Compound & Symmetry & Method & Remark & Ti$_{2}$CoIn–Ti$_{2}$FeIn mixing energy (C2/m endmembers as reference) [meV/atom] \\
\hline
triclinic Ti$_{8}$Fe$_{3}$CoIn$_{4}$ & P1 & BEEF-vdW & doubtful: it includes the strain energy of another functional's geometry & 2.275 \\